Calculated properties

tantalum nitride TaN (space group P-6m2), decohesion at a (10-10) layer of carbon atoms substituting for nitrogen, WC prototype, C coverage 2.95 nm⁻², i.e. 1 C per 4 primitive in-plane cells, charge-neutral supercell, cut through an interplanar gap of 1.70 Å, one face N-terminated and the other Ta-terminated by r2SCAN+rVV10 on r2SCAN geometries (remark: not checked against measurements; r2SCAN probably overstates the clean faces' magnetism; the clean faces are a reconstruction, which may need heat to form) => segregation energy per C atom from the bulk to the relaxed fracture surface (negative for an embrittler) 0.16 eV, relaxed (W_sep − W_sep,pure)/W_sep,pure 1.6 %, relaxed cleavage energy (sum over both faces) 5.01 J m-2